{"formula": "CaSn3Se4", "sg": "#221", "xc": "DFT (LDA)", "B_0 [GPa]": 61}
{"formula": "CdHg2TeSSe", "sg": "#4", "xc": "PET-OMAD-S (machine-learned potential)", "B_0 [GPa]": 49}